First-principles data

Compound; Symmetry; Theory; Result
Br6GeLi2Mg; R3; r2SCAN+rVV10; "basal-plane hole effective mass 2.3 m_e; hole effective mass along [001] 6.7 m_e"
PS2Se2Y; P-1; r2SCAN+rVV10; "hole effective mass at 3° from the normal to the ac plane 0.76 m_e; effective hole mass 14° away from the [101] direction 2.3 m_e; effective hole mass 18° away from the [10−1] direction 17 m_e"
NaPaI4; C2/m; r2SCAN+rVV10; m_h* along b 1.7 m_e
C10H22O4SeSn2; P-1; r2SCAN+rVV10; hole band mass in a direction inclined at 4° to [100] 22 m_e